{"compound": "Sc2ZrAl5", "space_group": "I4/mmm, tetragonal", "system": "neutral zirconium-on-scandium antisite (Zr_Sc), supercell size: 32 atoms", "method": "GGA-PBEsol", "remark": "doubtful: it relaxed to a cell whose proportions differ from the given one's by over 8%", "average DOS within approximately ±0.4 eV of the Fermi level [states/eV per atom]": 0.498}
{"compound": "WRuCu2Al6 (010)", "space_group": "Amm2, orthorhombic", "system": "8.5-Å-thick slab", "method": "HISS+SOC", "calculated bandgap energy [eV]": 0.0}
{"compound": "Co5Pt6Cu", "space_group": "Cmmm", "method": "PET-OMat-S (machine-learned potential)", "lowest ω_opt(Γ) (< 0 if imaginary) [cm⁻¹]": 75.98}
{"compound": "InGa2Al2N5", "space_group": "Imm2", "method": "r²SCAN+rVV10", "calculated max. energy gap near E_F [eV]": 2.225, "calculated energy gap between occupied and unoccupied states [eV]": 2.225}